DFT results

crystal & system & functional & remark & H binding energy (positive if bound) relative to interstitial H 6.9 Å into amorphous HfO2, Fermi level at the CBM of Si [eV] \\
\hline
O vacancy with added H near the HfO2/Si(001) interface & a-HfO2, 1.1 Å from interface 1 = upper Si(001) surface in contact with HfO2 & HSE06 hybrid DFT & one site in one model; includes a wider rearrangement of the stack; its depth differs with its charge; not checked against measurements & 0.20 \\